Computed values

Task: estimate the r2SCAN result for zinc-blende ZnTe (+4.5% shear strain between [001] and [110]).
Answer: ε_s 10.6
As measured, unstrained ZnTe (zincblende, F-43m) has a static permittivity of 10.4.

Task: estimate the r2SCAN result for ordered Ga₀.₄Sc₀.₆N (R3m).
Answer: ε_s 11.9